Computed values

crystal	space group	system	method	result
AlPt8	I4/mmm, No. 139	uniaxially strained by -2% along [001]	SCAN	density of states N(E) averaged over approximately EF ± 0.2 eV 0.842 states/eV per atom
NiCoFe2	P4/mmm, No. 123	biaxial ε∥ = -3%, (110) plane	LDA (VWN)	density of states N(E) averaged over approximately EF ± 0.2 eV 1.141 states/eV per atom; Fermi-surface average of vF 2.414 10⁵ m/s; spin polarization near the Fermi level -68.86 %; maximum local spin moment 2.553 Bohr magnetons
WC-type molybdenum phosphide	-	-	r2SCAN meta-GGA	density of states N(E) averaged over approximately EF ± 0.2 eV 0.376 states/eV per atom; Fermi-surface average of vF 6.352 10⁵ m/s
MnPtSrGe2	I-4m2, No. 119	-	DFT-LDA	density of states N(E) averaged over approximately EF ± 0.2 eV 0.807 states/eV per atom; spin polarization near the Fermi level -35.49 %; maximum local spin moment 1.780 Bohr magnetons
InAg4Y	Cmmm, No. 65	-	r2SCAN meta-GGA	density of states N(E) averaged over approximately EF ± 0.2 eV 0.430 states/eV per atom
La2NBi	P4/nmm, No. 129	-	WC	density of states N(E) averaged over approximately EF ± 0.2 eV 0.135 states/eV per atom
BiHfSc	P4/nmm, No. 129	-	rev-vdW-DF2	density of states N(E) averaged over approximately EF ± 0.2 eV 0.860 states/eV per atom
CrPt4PdP	P4/mmm	-	r²SCAN+rVV10	density of states N(E) averaged over approximately EF ± 0.2 eV 0.702 states/eV per atom; spin polarization near the Fermi level 77.66 %; maximum local spin moment 3.429 Bohr magnetons
Sr2PtCoSi2	P-4m2	+0.8% biaxial strain in the (001) plane	SCAN	density of states N(E) averaged over approximately EF ± 0.2 eV 0.467 states/eV per atom
Ti4N3O	Cmmm	on the lattice of Ti4C3O	BLYP	density of states N(E) averaged over approximately EF ± 0.2 eV 0.415 states/eV per atom
Pd5Pt2Co3	P4/mmm, No. 123	-	r2SCAN meta-GGA	density of states N(E) averaged over approximately EF ± 0.2 eV 0.851 states/eV per atom; spin polarization near the Fermi level -61.51 %; maximum local spin moment 2.280 Bohr magnetons
Ta2HfS2Se4	P3m1, No. 156	biaxial ε∥ = +3%, (0001) plane	r²SCAN+D3(BJ)	density of states N(E) averaged over approximately EF ± 0.2 eV 0.611 states/eV per atom; strain energy 25.94 meV atom⁻¹; average in-plane normal stress (+ tensile, − compressive) 5.875 GPa